Calculated properties

1. LiNiP in P4/nmm: PBEsol enthalpy of formation -0.64 eV atom⁻¹
2. LiTaO3 in Cmmm: PBEsol enthalpy of formation -2.58 eV atom⁻¹ [observed: LiTaO3 (hexagonal, R3c): formation enthalpy = -1419.2 kJ/mol (298 K)]
3. PbHg3S2Te2 in Amm2: HSE06 enthalpy of formation -0.26 eV atom⁻¹
4. ordered SnS1.5Se0.5 in C2/m: optB86b-vdW (remark: doubtful: it includes the strain energy of another functional's geometry) enthalpy of formation -0.50 eV atom⁻¹